DFT results

With WC, we obtain for orthorhombic La2Pt2Zn (Immm, no. 71) a DOS within ~0.2 eV of E_F of 0.706 states/eV per atom.
Calculations on cubic HfCr2 (Fd-3m, no. 227) with r²SCAN yield a volume per atom of 14.6 A^3/atom.
Calculations on monoclinic SrGa4O7 (C2/c, no. 15) (under uniaxial strain of +0.8% in the [001] direction) with GGA-PBEsol (remark: without LO-TO splitting) yield a highest phonon wavenumber at q = 0 (without LO–TO splitting) of 800 cm^-1.
With r²SCAN, we obtain for NiWP2 (P63/mmc) a DOS within ~0.2 eV of E_F of 0.237 states/eV per atom.